InGaZnO₄ (P2/m, No. 10), S on the O site (SO), Ga and Zn ordered in rows, charge +3, spin 1/2, on the O site with 3 In and 1 Zn at a mean 2.12 Å, about C1 symmetry / PBEsol on HSE06 geometries (remark: this charge is never the stable one) / total spin population on the Ga atoms: 0.00 electrons / total spin population on the In atoms: 0.02 electrons / total spin population on the O atoms: 0.48 electrons / total spin population on the S atoms: 0.44 electrons / total spin population on the Zn atoms: 0.05 electrons
monoclinic Ga₂O₃, N on the O site (NO), S = 1/2 center of charge +2 and roughly C1 symmetry, on the O site coordinated by 3 Ga at 1.91 Å on average / HSE06 / total spin population on the Ga atoms: 0.01 electrons / total spin population on the N atoms: 0.69 electrons / total spin population on the O atoms: 0.30 electrons